trigonal Zn3Se2Te (space group No. 156)
functional: HSEsol
computed min. direct gap: 1.333 eV
orientationally averaged effective hole mass (harmonic average): 0.274 m₀

trigonal Sc2LuY3O9 (space group No. 156), constrained to the La3LuSc2O9 lattice
functional: DD-PBE0
computed min. direct gap: 5.572 eV

orthorhombic Pb4SSe2Te (space group No. 22), -1.5% isotropic strain within the (110) plane
functional: DFT-HSE06
computed min. direct gap: 0.457 eV
E(ε) − E(0): 4.185 meV/atom
average in-plane normal stress (+ tensile, − compressive): -1.507 GPa

Pb3SSe2 (space group P-3m1), -1.5% biaxial strain in the (0001) plane
functional: PBEsol0
computed min. direct gap: 1.141 eV

tetragonal HgZn2MgSe4 (space group No. 82)
functional: GW (G0W0@HSE06)
computed min. direct gap: 2.297 eV

monoclinic Sr4PBr5 (space group No. 12)
functional: DFT-HSE06
computed min. direct gap: 2.882 eV

monoclinic SnHf2Se6 (space group No. 12)
functional: DFT-HSE06
computed min. direct gap: 1.510 eV

In4PAsSb2 (space group Aem2), at 2 GPa
functional: DFT-HSE06
computed min. direct gap: 0.535 eV